Calculated properties

Crystal, Symmetry, Case, Theory, Surface energy γ [J m-2]
MnFe4SiB2(114), "I4/mcm, No. 140", -, r2SCAN, 2.51
Ca-Pd-Ga compound Ca2Pd4Ga3, "Cmce, No. 64", (101) slab, r2SCAN, 1.07
La-Rh-Pt compound La27RhPt17, "P1, No. 1", (011) slab, r2SCAN, 0.82
β-ZrSi(101), "Cmcm, No. 63", -, r2SCAN, 1.63
NaTl, P63/mmc, (10-11) surface, r2SCAN+rVV10, 0.41
palladium selenide Pd7Se2, "P2_1/c, No. 14", (012) slab, r2SCAN+rVV10, 1.26
low-temperature argyrodite Cu8GeS6(010), -, -, r2SCAN, 0.27
ZrGeSi, Cmcm, (130) surface, r2SCAN, 1.40
Hf-V-Tc compound HfVTc, "Imma, No. 74", (010) slab, r2SCAN, 2.97
Y-Ni-In compound Y3Ni2In3, "P-62m, No. 189", "(20-21) slab, nonmagnetic calculation", r2SCAN, 1.15
Hf-Sn compound Hf5Sn2, "P-3m1, No. 164", (11-21) slab, r2SCAN, 1.57
hafnium gallium antimonide Hf10Ga3Sb3, "Fmm2, No. 42", (001) slab, r2SCAN, 1.55
cubic perovskite KBiO3(310), -, -, r2SCAN+rVV10, 1.09
W-Al compound W11Al4, "P-1, No. 2", (1-12) slab, r2SCAN, 2.66
Tl2SiS3, P-1, (111) surface, r2SCAN+rVV10, 0.27
Ba2WO3F4(001), "Cc, No. 9", -, r2SCAN+rVV10, 0.61